Calculated properties

formula & space group & method & result \\
\hline
RhPTe & P2$_1$/c & r²SCAN & Te 5p PDOS per atom integrated over occupied states 4.0; occupied Te 5p band center relative to the valence band maximum -4.09 eV \\
K$_3$PbPu$_3$Se$_8$ & R$\bar{3}$m & r2SCAN+rVV10 & Pu 5f PDOS per atom integrated over occupied states 5.1; occupied Pu 5f band center relative to the Fermi level -1.47 eV; Se 4p PDOS per atom integrated over occupied states 4.6; occupied Se 4p band center relative to the Fermi level -2.19 eV \\